compound & symmetry & case & theory & remark & formation energy [eV per atom] & experiment \\
\hline
PdAuCuSn2 & P3m1, no. 156 & - & PET-OMAD-S (machine-learned potential) & - & -0.24 & - \\
In2NAs & R3m & - & PET-OMAD-S (machine-learned potential) & - & 0.12 & - \\
Sn2S3Te & Imm2, no. 44 & - & DFT (PBE) & - & -0.27 & - \\
Ge3Si2C & Imm2, no. 44 & - & revPBE & doubtful: it includes the strain energy of another functional's geometry & 0.24 & - \\
VMoAs2 & P-3m1, no. 164 & - & PET-OMat-S (machine-learned potential) & - & -0.31 & - \\
HfZrTaSe6 & P312, no. 149 & - & rev-vdW-DF2 & doubtful: it includes the strain energy of another functional's geometry & -1.15 & - \\
HfTi2N3 & I4/mmm, no. 139 & - & MACE-MPA-0 (machine-learned potential) & - & -1.78 & - \\
LaYAl2O6 & R32 & - & WC & - & -3.59 & - \\
vacancy-ordered double perovskite cesium hexabromostannate & - & - & rSCAN & - & -1.54 & - \\
Ge3Sn2SiN8 & R-3m, no. 166 & - & PET-OMAD-S (machine-learned potential) & - & -0.22 & - \\
TaV & Cmmm & - & DFT (PBE) & - & 0.08 & - \\
InGa3As4 & P3m1, no. 156 & - & PBE+D4 & doubtful: it includes the strain energy of another functional's geometry & -0.24 & - \\
PdCu3As2 & P-4m2, no. 115 & - & DFT-LDA & - & -0.07 & - \\
CaCdC2O6 & P21/c, no. 14 & - & DFT (PBE) & - & -1.83 & - \\
Hf3Nb5N8 & Amm2, no. 38 & - & PET-MAD-S 1.6 (machine-learned potential) & - & -1.48 & - \\
YAl3O6 & R3 & - & DFT-LDA & - & -3.48 & - \\
skippenite (Bi2Se2Te) & R-3m, no. 166 & 2D sheet, layer count 1 & PBE+D3(BJ) & - & -0.23 & - \\
α-cristobalite GeO2 & P41212 & - & SevenNet-0 (machine-learned potential) & - & -1.66 & GeO2 (phase not stated): formation enthalpy -535 kJ/mol \\
Hf2Mn & Fd-3m, no. 227 & - & DFT (PBE) & doubtful: it includes the strain energy of another functional's geometry & -0.08 & - \\
ZrOs2 & P63/mmc, no. 194 & - & DFT (PBEsol) & - & -0.37 & - \\
Li2Al2SiGe3O12 & P1, no. 1 & - & PBE+D3(BJ) & doubtful: it includes the strain energy of another functional's geometry & -2.25 & - \\
InGa4Sb5 & R3m, no. 160 & - & PET-OMAD-S+D3(BJ) (machine-learned potential) & - & -0.04 & - \\
L12 LaPd3 & Pm-3m & - & PET-OMat-S (machine-learned potential) & - & -0.81 & - \\
NbRuAl2 & I-4m2, no. 119 & - & DFT (PBE) & doubtful: it includes the strain energy of another functional's geometry & -0.35 & - \\
MnP-type chromium phosphide & - & - & DFT-LDA & doubtful: it includes the strain energy of another functional's geometry & -0.65 & formation enthalpy -106.7 kJ/mol (298 K) \\
Ta3VZr4C4N4 & P3m1 & - & DFT (PBEsol) & - & -0.78 & - \\
TaNb2V3N6 & Amm2, no. 38 & - & DFT (PBEsol) & - & -1.29 & - \\
InVO4 & Cmcm & - & DFT (PBEsol) & - & -2.12 & - \\
ScNi6C2TeS & Pm & - & DFT (PBEsol) & - & -0.16 & - \\
HfCoSi & F-43m, no. 216 & - & rev-vdW-DF2 & doubtful: it includes the strain energy of another functional's geometry & -0.59 & - \\
GaBAl2As2Sb2 & Cm & - & DFT (PBEsol) & - & -0.04 & - \\
RbNaO2 & Pmmn & - & r2SCAN meta-GGA & - & -1.13 & - \\